Computed values

r2SCAN molecular dynamics predicts that the recoil ejection of Ni from the surface of clean (111)-oriented nickel surface (one recoil event of 6.479 eV, momentum normal to the surface and toward the vacuum, outermost Ni held to the surface by 9 Ni–Ni bonds, 0.62 nm² cell at 0 K) has a change in potential energy ΔU at t = 119.49 fs of 5.56 eV and a change in potential energy ΔU at t = 159.71 fs of 5.79 eV. ωB97M-V/SMD//B3LYP-D4 with no outer waters gives aqueous [Rh(C2H3N3)(H2O)5]³⁺ (octahedral, singlet, ligand bound by 1 ring N, protonated at ring N; ligand, in any protonation state: 1,2,4-triazole) a Rh IAO atomic charge of 1.39 e, an intrinsic atomic orbital charge on the 1,2,4-triazole ligand of 0.42 e, a mean IAO partial charge on the H₂O ligands of 0.24 e and a most positive H atomic charge (IAO) of 0.456 e. ωB97M-V//ωB97X-D3(BJ) gives gaseous Mo(C2Me2)(CO)5 (name: (2-butyne)pentacarbonylmolybdenum) a weight of Mo-centered 4d orbitals in the vertical-ionization hole orbital of 61 %, a weight of C-centered 2p orbitals in the vertical-ionization hole orbital of 19 %, a weight of O-centered 2p orbitals in the vertical-ionization hole orbital of 17 % and a r_rms (ionized orbital, vertical ionization) of 1.9 Å. r2SCAN with a full core hole gives an O atom (neighbours Zn at 1.95 Å (which has 3 O), Zn at 1.97 Å (4 O), Zn at 2.02 Å (4 O), Zn at 2.02 Å (4 O); 2.99 Å from the defect) at an O vacancy (charge 0; the missing O was bonded to 2 Ga and 1 Zn; nearest metals Ga at 1.5 Å, Ga at 1.5 Å, Zn at 2.1 Å, Zn at 3.0 Å and Zn at 3.4 Å) in a-GaZnO (Ga:Zn = 1:5) (remark: such values missed their lab check; a learned potential made the glass) an O K-edge XAS onset shift vs. the same atom in the defect-free structure of -0.21 eV and a defect-induced shift of the same atom's O K-edge absorption centroid of 0.06 eV.